C10H4Cl2N4Se4 (P2_1/c)
functional: vdW-DF2
remark: doubtful: it includes the strain energy of another functional's geometry
formation energy per atom: 0.09 eV per atom

ordered Ta1.5Nb0.5SnSe6 (P1)
functional: GGA-PBEsol
formation energy per atom: -0.52 eV per atom

CsRbBi3 (Fmmm)
functional: HSE06
remark: doubtful: it includes the strain energy of another functional's geometry
formation energy per atom: -0.33 eV per atom

Ru5TaSi4 (P4/mmm)
functional: HSE06
formation energy per atom: -0.79 eV per atom

SnPd6Hf (P4/mmm)
functional: vdW-DF2
remark: doubtful: it includes the strain energy of another functional's geometry
formation energy per atom: -0.40 eV per atom

ordered VRhAs0.75P0.25 (Pm)
functional: PET-OMat-S (machine-learned potential)
formation energy per atom: -0.53 eV per atom

1T-SnS2
functional: MACE-MPA-0 (machine-learned potential)
remark: doubtful: it includes the strain energy of another functional's geometry
formation energy per atom: -0.38 eV per atom
experimental value: formation enthalpy -149.8 kJ/mol (berndtite, 298 K)

NaP3O8 (C2/m)
functional: AM05
formation energy per atom: -2.04 eV per atom

Ge2ZrTiO6 (Pm)
functional: r²SCAN
formation energy per atom: -2.54 eV per atom

PdIrSi2 (Pmc2_1)
functional: MACE-MPA-0 (machine-learned potential)
formation energy per atom: -0.62 eV per atom

Al6IrY (P4/mmm)
functional: GGA-PBEsol
formation energy per atom: -0.47 eV per atom

Y4Rh3Pt (P4/mmm)
functional: r²SCAN
formation energy per atom: -1.00 eV per atom

Mo13V3 (Amm2)
functional: HSE06
remark: doubtful: it includes the strain energy of another functional's geometry
formation energy per atom: -0.09 eV per atom

Ni5Cu4Ge2Sb (P3m1)
functional: PET-OMat-S (machine-learned potential)
formation energy per atom: -0.06 eV per atom

In2Ni3Co3 (R3m)
functional: BEEF-vdW
formation energy per atom: 0.12 eV per atom

CdKFBrCl (P1)
functional: PET-MAD-S 1.6 (machine-learned potential)
formation energy per atom: -2.00 eV per atom

Pt2TiSe3Te3 (P31m)
functional: r2SCAN+D3(BJ)
formation energy per atom: -0.57 eV per atom

AuAgNa8Br6 (Immm)
functional: r²SCAN
formation energy per atom: -1.39 eV per atom

Sr2Fe3O3S2 (Pbam)
functional: GAM
remark: doubtful: it includes the strain energy of another functional's geometry
formation energy per atom: -1.13 eV per atom

GaIn2Sc4N7 (I4mm)
functional: MACE-MPA-0 (machine-learned potential)
formation energy per atom: -1.01 eV per atom

NaBiPb2O6 (C2/m)
functional: GGA-PBEsol
formation energy per atom: -1.02 eV per atom

Ni6NAsBi2 (Fm-3m)
functional: vdW-DF-C09
remark: doubtful: it includes the strain energy of another functional's geometry
formation energy per atom: 0.10 eV per atom

AgSrTeF (P4/nmm)
functional: SevenNet-l3i5 (machine-learned potential)
formation energy per atom: -1.98 eV per atom

W7O6F30 (R-3)
functional: r²SCAN
remark: doubtful: it includes the strain energy of another functional's geometry
formation energy per atom: -2.77 eV per atom